Computed values

| compound | space group | system | functional | remark | result |
|---|---|---|---|---|---|
| PbTi2SiO8 | P3m1 | under an applied pressure of 4 GPa | PBEsol | - | lattice constant a 5.796 Å; lattice constant c 9.593 Å; density 2.731 g/cm³; mean distance to the nearest neighbour 1.719 Å; shortest distance from Si to its first shell of neighbours 1.596 Å; longest distance from Si to its first shell of neighbours 1.614 Å |
| WTa3STe7 | Pm | - | rev-vdW-DF2 | - | formation energy -0.32 eV per atom |
| α-quartz GeO2 | P3121 | - | rigid-ion Morse (force field) | - | lowest optical phonon at the zone centre (negative if imaginary) 102.8 cm⁻¹ |
| theta-TaN | P-6m2 | - | PBE+SOC | - | density of states within about 0.2 eV of the Fermi level 0.022 states/eV per atom |
| AgAuCuSn | P3m1 | -2% biaxial strain in the (0001) plane | r2SCAN | doubtful | energy relative to the unstrained cell 7.183 meV/atom |
| BeGeCTe | R3m | at the lattice parameters of BeSnCTe | LDA | - | density of states within about 0.2 eV of the Fermi level 0.576 states/eV per atom; mean Fermi velocity 5.906 10⁵ m/s |
| ordered Cs0.5Rb0.5H | R-3m | - | PET-MAD-S 1.6 (machine-learned potential) | - | volume 29.3 Å³ per atom |
| GaCN2 | P63/mmc | - | PBEsol | - | density 4.237 g/cm³; mean distance to the nearest neighbour 1.484 Å; lattice constant a 3.218 Å; lattice constant c 9.592 Å; mean distance from the Ga site to its 6 nearest neighbours 2.184 Å |